{"formula": "PdRh4Mg5(110) surface", "sg": "P4/mmm, tetragonal", "case": "d_slab = 8.8 Å", "xc": "PET-OMAD-S (machine-learned potential)", "surface formation energy [J m⁻²]": 1.57}
{"formula": "CaPd2Sn", "sg": "Pmmn", "case": "(010) surface, 10.2 Å film", "xc": "DFT-PBEsol", "work function φ [eV]": 4.02}
{"formula": "PtSn3SSe7", "sg": "P1, triclinic", "case": "substitutional Te impurity at the Se site (site 7 of 7), substitution level 1/14", "xc": "hybrid DFT (HSE06)", "remark": "doubtful: it includes the strain energy of another functional's geometry", "substitution energy E_sub [eV]": 0.63}
{"formula": "In2Rh(111) surface", "sg": "Fm-3m, cubic", "case": "d_slab = 3.6 Å", "xc": "HISS", "work function φ [eV]": 4.20}
{"formula": "BaMg2Au", "sg": "Cmcm", "case": "(001) surface, 4.2 Å film", "xc": "r2SCAN+SOC", "density of states within about 0.2 eV of the Fermi energy [states/eV per atom]": 0.848}
{"formula": "SrO", "case": "thin (10-11)-oriented layer, approximately 15 Å thick", "xc": "HSE12", "calculated bandgap [eV]": 3.43}
{"formula": "Zn8TiMg3", "sg": "P3m1, trigonal", "xc": "MS1", "density of states within about 0.4 eV of the Fermi energy [states/eV per atom]": 0.461}
{"formula": "Ru5AuGa6", "sg": "Immm", "case": "neutral Ru vacancy (site 1 of 3), 24-atom cell", "xc": "rev-vdW-DF2", "density of states within about 0.4 eV of the Fermi energy [states/eV per atom]": 0.461}
{"formula": "Cu3Au2(110) surface", "sg": "I4/mmm, tetragonal", "case": "d_slab = 8.6 Å", "xc": "DFT-PBEsol", "density of states within about 0.2 eV of the Fermi energy [states/eV per atom]": 0.322}
{"formula": "Ni5Mg(100) surface", "sg": "Cmmm, orthorhombic", "case": "d_slab = 10.7 Å", "xc": "WC", "work function φ [eV]": 4.15}
{"formula": "CoGaB2O6", "sg": "R-3", "xc": "hybrid DFT (HSE06)", "calculated maximum gap around the Fermi energy [eV]": 4.334, "calculated E_gap (HOMO-LUMO) [eV]": 4.334}
{"formula": "GaSb", "sg": "P42/mnm, tetragonal", "xc": "DFT (r2SCAN)", "mean nearest-neighbour distance [angstrom]": 2.643, "unit-cell edge length a [angstrom]": 7.496, "length of lattice vector c [angstrom]": 4.342, "mean Sb–neighbor distance (4 nearest neighbors) [angstrom]": 2.663}
{"formula": "Ta", "sg": "Fd-3m, cubic", "expt.": "Ta (cubic, Im-3m): density = 16.6 g/cm³", "xc": "DFT (r2SCAN)", "D_calc [g/cc]": 16.18, "mean nearest-neighbour distance [angstrom]": 2.856, "unit-cell edge length a [angstrom]": 7.638, "mean Ta–neighbor distance (6 nearest neighbors) [angstrom]": 2.856}
{"formula": "Cd5S3SeTe(010) surface", "sg": "Imm2, orthorhombic", "case": "d_slab = 4.3 Å", "xc": "hybrid DFT (HSE06)", "calculated smallest valence-to-conduction band gap at the same k-point [eV]": 2.323}
{"formula": "K3F2Br", "sg": "Immm", "case": "(100) surface, 10.7 Å film", "xc": "hybrid DFT (HSE06)", "mean nearest-neighbour distance [angstrom]": 2.671, "slab thickness d between the centres of the outermost atoms [angstrom]": 9.004, "closest atom–atom distance [angstrom]": 2.486}
{"formula": "Hf3SiC(110) surface", "sg": "Cmcm, orthorhombic", "case": "d_slab = 6.5 Å", "xc": "DFT (r2SCAN)", "mean nearest-neighbour distance [angstrom]": 2.270, "slab thickness d between the centres of the outermost atoms [angstrom]": 5.368, "closest atom–atom distance [angstrom]": 2.073}
{"formula": "Ni3PtFe3Mn(110) surface", "sg": "P4mm, tetragonal", "case": "d_slab = 5.5 Å", "xc": "WC", "magnetic moment [μB/atom]": 1.90}
{"formula": "Ga2Si2O7(010) surface", "sg": "P21/c, monoclinic", "case": "d_slab = 4.7 Å", "xc": "r2SCAN+D3(BJ)", "IP [eV]": 7.81}
{"formula": "BiTeS(010) surface", "sg": "C2/m, monoclinic", "case": "d_slab = 6.4 Å", "xc": "rMS-RPBEl", "remark": "doubtful: it includes the strain energy of another functional's geometry", "surface formation energy [J m⁻²]": 0.32}
{"formula": "SnAg2Si3As6", "sg": "P1, triclinic", "xc": "DFT-PBEsol", "average volume per atom [Å³ per atom]": 23.2}
{"formula": "MgHf3Pt2", "sg": "Pmc21", "xc": "DFT (r2SCAN)", "E_f [eV/atom]": -0.85}
{"formula": "Al8Mo2Nb(100) surface", "sg": "C2/m, monoclinic", "case": "d_slab = 4.5 Å", "xc": "HSE12s", "remark": "doubtful: it includes the strain energy of another functional's geometry", "surface formation energy [J m⁻²]": 2.22}
{"formula": "Al2MgO4", "sg": "I41/amd, tetragonal", "case": "substitutional Sb impurity at the Al site, substitution level 1/8", "xc": "DFT (r2SCAN)", "substitution energy E_sub [eV]": 8.07}
{"formula": "Y8PSe4S3", "sg": "R-3m", "case": "neutral P-on-Se antisite (site 1 of 2), 32-atom cell", "xc": "BEEF-vdW", "density of states within about 0.4 eV of the Fermi energy [states/eV per atom]": 0.400}